With DFT (r2SCAN), we obtain for V5W5Si6 (vanadium tungsten silicide) in Amm2 a C44 of 151 GPa, a C55 of 130 GPa and a C66 of 127 GPa.
With DFT (r2SCAN), we obtain for MgCu2Si in Cmcm an ωp of 5.87 eV, a Fermi velocity vF (rms) of 7.46 ×10⁵ m/s, a ρ0 × λ of 11.6 ×10⁻¹⁶ Ω m², a lowest free-carrier plasma energy of 5.38 eV, a maximum plasma frequency of 6.45 eV and an electrical resistivity times electron mean free path (ρ·λ) for transport along the best axis of 10.7 ×10⁻¹⁶ Ω m².
With r2SCAN+rVV10, we obtain for C10H8N2O2S2Sn in P-1 an electron effective mass at 11° from the normal to the bc plane of 2.0 m0, an electron effective mass at 11° from the b axis of 4.3 m0 and an electron effective mass at 5° from the c axis of 5.0 m0.
With DFT (r2SCAN), we obtain for intermetallic Mg4IrZn in I4/mcm an intensity reflection coefficient at 450 nm of 54 %, an intensity reflection coefficient at 550 nm of 63 %, an intensity reflection coefficient at 633 nm of 71 % and an intensity reflection coefficient at 650 nm of 71 %.
With DFT (r2SCAN), we obtain for Fe10AlB3 (iron aluminum boride) in Fm-3m (remark: metallic, and in good metals electrons carry most of the heat) a Pugh ratio (K/G) of 2.26, a speed of sound (longitudinal) of 6.60 km/s, a vt of 3.48 km/s, an average elastic wave velocity vm of 3.89 km/s, a Debye temp. of 525 K and a lower limit of lattice thermal conductivity of 1.5 W m⁻¹ K⁻¹.
With r2SCAN+U, we obtain for Mg3Ni3MnO8 (magnesium nickel manganese oxide) in R-3m a shear modulus μ of 104 GPa, a Young's modulus E of 259 GPa, a negative ratio of transverse to axial strain of 0.24, a volumetric mass density of 4.92 g/cm^3, an inverse volume compressibility of 168 GPa and a universal elastic anisotropy (AU) of 0.01.
With r2SCAN+U, we obtain for BaY2CoO5 (barium yttrium cobalt oxide) in Pnma an electron effective mass for density of states calculations of 2.7 m0, a CB effective density of states at 300 K of 1.1e+20 cm^-3, an energy difference from the first conduction band to the next with the same spin of 0.23 eV, an effective mass (holes) of 6.8 m0, a m*_DOS,h of 8.3 m0 and a VB effective density of states at 300 K of 6e+20 cm^-3.
Calculations on La14CSb8O7 in P4bm with r2SCAN+rVV10 yield a volume of 27 Å³/atom.
Calculations on Nb6SnTe in Pm-3 with DFT (r2SCAN) yield a Re εr at 633 nm wavelength of 7.4 and an absorptive part ε2 of the complex permittivity for 633 nm light of 29.
Calculations on NaAg2Cl5 (sodium silver chloride) in Cmcm with r2SCAN+rVV10 shifted to the HSE06 gap yield an index of refraction for a-polarized light (589 nm) of 1.71, a b-axis refractive index at 589 nm of 2.40 and an index of refraction along c at a wavelength of 589 nm of 0.40.
With DFT (r2SCAN), we obtain for MgTi5Co4 in P4/mmm a density of states at the Fermi level of 0.54 per eV per atom.
Calculations on intermetallic Ba5Zn4Al in P4/mmm with DFT (r2SCAN) yield a volume of 34 Å³/atom.
Calculations on Y3Zr4 in P63/m with DFT (r2SCAN) yield a small-sphere absorption in water over the 400–700 nm range of 15 μm²/μm³ and a small-sphere absorption in water over the 700–1350 nm range of 4.5 μm²/μm³.
With DFT (r2SCAN), we obtain for Ge2ON2 in Cmc21 a me* of 0.33 m0.
With r2SCAN+U, we obtain for Tl3UI2F6 in C2/m a hole effective mass at 3 degrees from the crystallographic c direction of 0.38 m0, a hole eff. mass (b direction) of 0.54 m0 and a hole effective mass at 3° from the normal to the bc plane of 6.8 m0.
Calculations on CsK2WF6 (cesium potassium tungsten fluoride) in P21/c with hybrid DFT (HSE06) yield a maximum absolute local magnetic moment on W (atomic-sphere integration) of 1.50 Bohr magnetons.